Calculated properties

At the RPBE level, the (10-10) surface of Sc2GeN [P63/mmc] shows an E$_{ad}$ of N using RPBE of -0.72 eV.

At the RPBE level, MgRh$_{2}$Y$_{2}$ [P4/mbm, tetragonal] (remark: −0.75 eV and −1.02 eV on other faces) shows an E$_{ad}$ of N using RPBE of -0.78 eV.

According to RPBE, Al$_{8}$Fe$_{9}$Nd$_{2}$(10$\bar{1}$1) [R$\bar{3}$m, rhombohedral] has an E$_{ad}$ of N using RPBE of -1.05 eV.

At the RPBE level, COY$_{2}$(100) [I4$_{1}$/amd, tetragonal] shows an E$_{ad}$ of N using RPBE of -0.54 eV.